Calculated properties

Task: estimate the r²SCAN result for a Ga atom (bonded to 4 O; 3.19 Å from the defect) at an O vacancy (charge 0; the missing O was bonded to 2 In and 1 Zn; nearest metals Zn at 1.7 Å, In at 1.8 Å, In at 2.3 Å, Ga at 3.2 Å and Ga at 3.2 Å) in a-InGaZnO4 obtained at a quenching rate of 270 K ps⁻¹ (remark: not checked against measurements; a learned potential made the glass; with the core hole its sign may differ).
Answer: initial-state contribution to the Ga 1s binding energy shift from the average over Ga atoms in the defect-free film -0.07 eV and Ga 1s binding energy shift in the initial-state approximation, relative to the same atom without the defect -0.07 eV